* Mg3Y2Sc (#123), (110)-oriented surface, 5.2 Å thick: DFT (LDA) electronic DOS in a window of about ±0.2 eV centered on the Fermi energy 1.310 states/eV per atom
* BaIrIn2 (#160), (11-20)-oriented surface, 7.0 Å thick: DFT-PBEsol electronic DOS in a window of about ±0.2 eV centered on the Fermi energy 0.455 states/eV per atom
* IrCo4Pt (#164), (10-10)-oriented surface, 6.8 Å thick: DFT-HSE06 electronic DOS in a window of about ±0.2 eV centered on the Fermi energy 0.333 states/eV per atom, spin polarisation of the electronic states near the Fermi level -12.12 %, maximum local spin moment 2.404 μB
* MoRh4Pt4 (I4/mmm), (100) surface, 12.2 Å film: MS-B86bl electronic DOS in a window of about ±0.2 eV centered on the Fermi energy 1.158 states/eV per atom
* Ca3IrAl3Si2, (10-10) surface slab, ≈12-Å-thick layer with the outermost Ca substituted by Sr, indices in the ordered crystal's lattice basis: DFT-r2SCAN electronic DOS in a window of about ±0.2 eV centered on the Fermi energy 0.571 states/eV per atom
* Rh2ZnGe (P4/mmm), (110) surface, 4.2 Å film: DFT (LDA) electronic DOS in a window of about ±0.2 eV centered on the Fermi energy 0.690 states/eV per atom
* AuBi (#194), (10-10)-oriented surface, 11.9 Å thick: DFT-r2SCAN electronic DOS in a window of about ±0.2 eV centered on the Fermi energy 0.375 states/eV per atom
* ScWO4 (Cmmm), (010) surface, 3.5 Å film: DFT-PBEsol electronic DOS in a window of about ±0.2 eV centered on the Fermi energy 0.637 states/eV per atom
* Ni2AuCu (#99), (110)-oriented surface, 3.8 Å thick: BEEF-vdW electronic DOS in a window of about ±0.2 eV centered on the Fermi energy 1.090 states/eV per atom, spin polarisation of the electronic states near the Fermi level -60.24 %, maximum local spin moment 0.548 μB
* VRu3 (Pm-3m), (111) surface, 6.5 Å film: rMS-RPBEl electronic DOS in a window of about ±0.2 eV centered on the Fermi energy 1.349 states/eV per atom
* BaAuGe (#187), (11-20)-oriented surface, 11.1 Å thick: DFT-r2SCAN electronic DOS in a window of about ±0.2 eV centered on the Fermi energy 0.759 states/eV per atom
* CaPtZn3 (Cmcm), (110) surface, 20.5 Å film: DFT-HSE06 electronic DOS in a window of about ±0.2 eV centered on the Fermi energy 0.317 states/eV per atom
* TiPtAu (#129), (001)-oriented surface, 8.5 Å thick: DFT-HSE06 electronic DOS in a window of about ±0.2 eV centered on the Fermi energy 0.771 states/eV per atom
* rubidium ozonide (RbO3) (#14), (010)-oriented surface, 14.1 Å thick: DFT-PBEsol electronic DOS in a window of about ±0.2 eV centered on the Fermi energy 0.682 states/eV per atom
* L12 Ni3Ge, (311)-oriented surface, 5.3 Å thick: DFT-HSE06 electronic DOS in a window of about ±0.2 eV centered on the Fermi energy 0.382 states/eV per atom
* Au6Cu5In (#10), (001)-oriented surface, 6.6 Å thick: DFT-HSE06 (remark: doubtful) electronic DOS in a window of about ±0.2 eV centered on the Fermi energy 0.342 states/eV per atom
* Hf6Zr2N (Fm-3m): r²SCAN+SOC electronic DOS in a window of about ±0.2 eV centered on the Fermi energy 1.006 states/eV per atom
* YPd5Al2 (#139), (100)-oriented surface, 6.1 Å thick: BEEF-vdW (remark: doubtful) electronic DOS in a window of about ±0.2 eV centered on the Fermi energy 0.325 states/eV per atom
* YPt2GaGe (P4/nmm), (100) surface, 6.2 Å film: DFT-HSE06 electronic DOS in a window of about ±0.2 eV centered on the Fermi energy 0.426 states/eV per atom
* PdAg5Sn2 (P3m1), (11-20) surface, 4.6 Å film: DFT-r2SCAN electronic DOS in a window of about ±0.2 eV centered on the Fermi energy 0.338 states/eV per atom
* Ta7Fe6 (#166), (10-11)-oriented surface, 12.5 Å thick: DFT-r2SCAN electronic DOS in a window of about ±0.2 eV centered on the Fermi energy 0.857 states/eV per atom, spin polarisation of the electronic states near the Fermi level 8.29 %, maximum local spin moment 3.029 μB
* Ti5WCo4 (#123), (101)-oriented surface, 11.8 Å thick: r²SCAN+rVV10 electronic DOS in a window of about ±0.2 eV centered on the Fermi energy 1.184 states/eV per atom
* MnNi3Ga2 (#164): DFT (LDA) electronic DOS in a window of about ±0.2 eV centered on the Fermi energy 0.579 states/eV per atom, spin polarisation of the electronic states near the Fermi level -24.63 %, maximum local spin moment 3.510 μB
* BaCo2N2 (#140): DFT (LDA) electronic DOS in a window of about ±0.2 eV centered on the Fermi energy 0.203 states/eV per atom
* WReS3Se (#8): HISS+SOC electronic DOS in a window of about ±0.2 eV centered on the Fermi energy 0.310 states/eV per atom
* Fe3Co2Pd (#123): rMS-RPBEl electronic DOS in a window of about ±0.2 eV centered on the Fermi energy 0.569 states/eV per atom, spin polarisation of the electronic states near the Fermi level -53.77 %, maximum local spin moment 3.064 μB
* TiTaFeCo (F-43m): DFT-PBEsol electronic DOS in a window of about ±0.2 eV centered on the Fermi energy 0.842 states/eV per atom, average Fermi velocity 3.256 10⁵ m/s, spin polarisation of the electronic states near the Fermi level 42.03 %, G_Hill 72.72 GPa, aggregate Young's modulus Y (VRH) 196.0 GPa, elastic constant C11 316.3 GPa
* PdAu3Al (C2/m), (110) surface, 11.4 Å film: DFT-PBEsol electronic DOS in a window of about ±0.2 eV centered on the Fermi energy 0.321 states/eV per atom
* SrSc4Zn5, (110) film, about 7 Å thick (on the ordered crystal's own axes), with Ba for the outermost Sr: vdW-DF3-opt1 electronic DOS in a window of about ±0.2 eV centered on the Fermi energy 0.918 states/eV per atom
* CrMoAs2 (Pmc21): DFT-HSE06 electronic DOS in a window of about ±0.2 eV centered on the Fermi energy 0.408 states/eV per atom
* LaCuGa (#189): BEEF-vdW electronic DOS in a window of about ±0.2 eV centered on the Fermi energy 0.625 states/eV per atom
* Rb2RuCl5Br (I4mm): WC electronic DOS in a window of about ±0.2 eV centered on the Fermi energy 0.672 states/eV per atom, spin polarisation of the electronic states near the Fermi level -99.97 %, maximum local spin moment 1.411 μB